Co3CuAl2 in P4mm, no. 99, biaxially strained by -3% in the (001) plane by r2SCAN (remark: without LO-TO splitting) → ω_max(Γ) 354 1/cm
K2PtSe2 in Immm, no. 71 by rev-vdW-DF2 → calculated energy gap 0.78 eV